Calculated properties

We ran transition-state theory on r2SCAN+rVV10 on the reaction MoCl5 → MoCl4* + Cl* on bare amorphous Al2O3 (1.11 nm² cell, gas at 10 Pa) (remark: this method missed its lab check on sticking probabilities; an upper limit; no saddle was found; one patch of a glass that a learned potential made) and found that its base-10 logarithm of the reactive sticking coefficient, 250 °C is 0.0. We ran transition-state theory with Eckart tunneling on ωB97M-V//ωB97X-D3(BJ) on the gas-phase reaction RuO4 + Si(CH3)(OSiH3)3 → RuO3(OSi(OSiH3)3)(CH3) (second reactant: a molecular model of a methyl; surface modeled: a low-k organosilicate) (remark: not checked against measurements; spin-contaminated) and found that its log10 of the reaction efficiency k/k_coll at 100 °C in the high-pressure limit is -38.8, its log10 of the reaction efficiency k/k_coll at 200 °C in the high-pressure limit is -31.7, its log10 of the reaction efficiency k/k_coll at 300 °C in the high-pressure limit is -27.1 and its log10 of the reaction efficiency k/k_coll at 400 °C in the high-pressure limit is -23.8. When the reaction O-H* + HfCl4 → O-HfCl3* + HCl at a full inhibitor layer of butanethiol (bound by BuSH + OH* → C4H9S* + H2O; 2.7 per nm²), less one molecule per cell, on amorphous TiO2 with 4.1 OH/nm² (1.46 nm² supercell, gas pressure 10 Pa) is calculated with transition-state theory on HSE06-D3(BJ)//r2SCAN+rVV10 (remark: not checked against measurements; an unconfirmed saddle; one patch of a glass that a learned potential made; with estimated vibrations), the base-10 logarithm of the reactive sticking coefficient, 250 °C is 0.0. We ran transition-state theory with Eckart tunneling on ωB97M-V//ωB97X-D3(BJ) on SiCl4 + SiF2 → SiCl3SiClF2 (insertion, gas phase) (remark: this method missed its lab check on rates; may be far slower at low pressure) and found that its log10 of the reaction efficiency k/k_coll at 100 °C in the high-pressure limit is -15.9, its log10 of the reaction efficiency k/k_coll at 200 °C in the high-pressure limit is -13.6, its log10 of the reaction efficiency k/k_coll at 300 °C in the high-pressure limit is -12.1 and its log10 of the reaction efficiency k/k_coll at 400 °C in the high-pressure limit is -11.0. We ran transition-state theory with Eckart tunneling on ωB97M-V//ωB97X-D3(BJ) on the gas-phase reaction Hf(CH3O)(MeCp)2(CH3) + Si(NH2)4 → Hf(MeCp)2(CH3)(NH2) + Si(NH2)3(OCH3) (second reactant: a molecular model of an amino group; surface modeled: silicon nitride) (remark: not checked against measurements) and found that its log10 of the reaction efficiency k/k_coll at 100 °C in the high-pressure limit is -12.3, its log10 of the reaction efficiency k/k_coll at 200 °C in the high-pressure limit is -11.2, its log10 of the reaction efficiency k/k_coll at 300 °C in the high-pressure limit is -10.5 and its log10 of the reaction efficiency k/k_coll at 400 °C in the high-pressure limit is -10.0. When the protonolysis reaction AlF3(g) + H2O2(g) → Al(OOH)F2(g) + HF(g) is calculated with transition-state theory with Eckart tunneling on ωB97M-V//ωB97X-D3(BJ) (remark: this method missed its lab check on rates; overstated, as the saddle lies below the reactants; the pair may be trapped as a complex), the log10 of the reaction efficiency k/k_coll at 100 °C in the high-pressure limit is -4.3, the log10 of the reaction efficiency k/k_coll at 200 °C in the high-pressure limit is -4.0, the log10 of the reaction efficiency k/k_coll at 300 °C in the high-pressure limit is -3.9 and the log10 of the reaction efficiency k/k_coll at 400 °C in the high-pressure limit is -3.9. When the reaction MoOCl4 → MoOCl3* + Cl* at a full inhibitor layer of bis(dimethylamino)dimethylsilane (bound by SiMe2(NMe2)2 → SiC4H12N* + C2H6N*; 1.3 per nm²), less one molecule per cell, on clean (110) surface of tungsten (1.48 nm² supercell, gas pressure 10 Pa) is calculated with transition-state theory on r2SCAN+rVV10 (remark: not checked against measurements; an upper limit; with estimated vibrations), the base-10 logarithm of the reactive sticking coefficient, 400 °C is 0.0. When the gas-phase silylation reaction MoCl4 + SiH4 → Mo(SiH3)Cl3 + HCl is calculated with transition-state theory with Eckart tunneling on ωB97M-V//ωB97X-D3(BJ) (remark: not checked against measurements), the log10 of the reaction efficiency k/k_coll at 100 °C in the high-pressure limit is -22.8, the log10 of the reaction efficiency k/k_coll at 200 °C in the high-pressure limit is -18.6, the log10 of the reaction efficiency k/k_coll at 300 °C in the high-pressure limit is -15.9 and the log10 of the reaction efficiency k/k_coll at 400 °C in the high-pressure limit is -13.9. When the gas-phase silylation reaction SiH2Cl2 + SiH4 → SiH3SiH2Cl + HCl is calculated with transition-state theory with Eckart tunneling on ωB97M-V//ωB97X-D3(BJ) (remark: not checked against measurements), the log10 of the reaction efficiency k/k_coll at 100 °C in the high-pressure limit is -36.9, the log10 of the reaction efficiency k/k_coll at 200 °C in the high-pressure limit is -29.9, the log10 of the reaction efficiency k/k_coll at 300 °C in the high-pressure limit is -25.2 and the log10 of the reaction efficiency k/k_coll at 400 °C in the high-pressure limit is -21.9. We ran transition-state theory on optB88-vdW//r2SCAN+rVV10 on the reaction HfCl4 → HfCl3* + Cl* on O-precovered Mo(110) (θ = 0.5 ML, threefold hollows, 2×1 structure) (1.12 nm² supercell, gas pressure 10 Pa) (remark: r2SCAN+rVV10 missed its lab check on sticking probabilities; an upper limit; no saddle was found) and found that its base-10 logarithm of the reactive sticking coefficient, 250 °C is 0.0. We ran transition-state theory on optB88-vdW//r2SCAN+rVV10 on the reaction Mo(C6H6)2 → Mo(C6H6)* + C6H6 on amorphous Si3N4 with 4.3 NH2 and 4.3 NH per nm² (1.16 nm² cell, gas at 10 Pa) (remark: r2SCAN+rVV10 missed its lab check on sticking probabilities; a lower path may exist; a structure isn't fully relaxed; its edge-sharing tetrahedra may be unusually reactive; one patch of a glass that a learned potential made; the saddle may be that of another motion; the slab has a lower form) and found that its base-10 logarithm of the reactive sticking coefficient, 250 °C is -15.0. When the reaction Mo(NtBu)2(NMe2)2 → Mo(NtBu)2(NMe2)* + NMe2* (Mo(NtBu)2(NMe2)2 = bis(tert-butylimido)bis(dimethylamido)molybdenum) at a full inhibitor layer of aniline (bound by aniline → C6H6N* + ½ H2; 4.5 per nm²) on bare TiN(100) (1.78 nm² cell, gas at 10 Pa) is calculated with transition-state theory on rev-vdW-DF2//r2SCAN+rVV10 (remark: not checked against measurements; from a constrained structure, not a true saddle; with estimated vibrations), the base-10 logarithm of the reactive sticking coefficient, 250 °C is -61.2. When the reaction O-H* + MoCl5 → O-MoCl4* + HCl at a full inhibitor layer of tris(dimethylamino)(methyl)silane (bound by SiMe(NMe2)3 + H* → SiC5H15N2* + C2H7N; 1.4 per nm²) on amorphous SiO2 with 4.1 OH/nm² (1.45 nm² supercell, gas pressure 10 Pa) is calculated with transition-state theory on rev-vdW-DF2//r2SCAN+rVV10 (remark: not checked against measurements; from a constrained structure, not a true saddle; one patch of a glass that a learned potential made; the slab has a lower form; with estimated vibrations), the base-10 logarithm of the reactive sticking coefficient, 400 °C is -4.9. When the gas-phase silylation reaction MoOCl4 + SiH2Cl2 → MoO(SiHCl2)Cl3 + HCl is calculated with transition-state theory with Eckart tunneling on ωB97M-V//ωB97X-D3(BJ) (ωB97X-V for some structures) (remark: not checked against measurements), the log10 of the reaction efficiency k/k_coll at 100 °C in the high-pressure limit is -23.4, the log10 of the reaction efficiency k/k_coll at 200 °C in the high-pressure limit is -19.6, the log10 of the reaction efficiency k/k_coll at 300 °C in the high-pressure limit is -17.0 and the log10 of the reaction efficiency k/k_coll at 400 °C in the high-pressure limit is -15.2. We ran transition-state theory with Eckart tunneling on ωB97M-V//ωB97X-D3(BJ) on the gas-phase reaction CH3C(O)OH + cyclo[OSiH2OSiH2] → CH3C(O)OSiH2OSiH2OH (second reactant: a molecular model of a siloxane ring of two Si; surface modeled: silica) (remark: not checked against measurements; overstated, as the saddle lies below the reactants) and found that its log10 of the reaction efficiency k/k_coll at 100 °C in the high-pressure limit is -1.6, its log10 of the reaction efficiency k/k_coll at 200 °C in the high-pressure limit is -2.4, its log10 of the reaction efficiency k/k_coll at 300 °C in the high-pressure limit is -2.9 and its log10 of the reaction efficiency k/k_coll at 400 °C in the high-pressure limit is -3.3. When the gas-phase reaction Hf(CH3O)3Cp + SiF(OH)(OSiH3)2 → Hf(OSiF(OSiH3)2)(CH3O)3 + CpH (second reactant: a molecular model of a silanol beside a fluoride; surface modeled: silica) is calculated with transition-state theory with Eckart tunneling on ωB97M-V//ωB97X-D3(BJ) (remark: not checked against measurements), the log10 of the reaction efficiency k/k_coll at 100 °C in the high-pressure limit is -12.1, the log10 of the reaction efficiency k/k_coll at 200 °C in the high-pressure limit is -11.6, the log10 of the reaction efficiency k/k_coll at 300 °C in the high-pressure limit is -11.1 and the log10 of the reaction efficiency k/k_coll at 400 °C in the high-pressure limit is -10.8.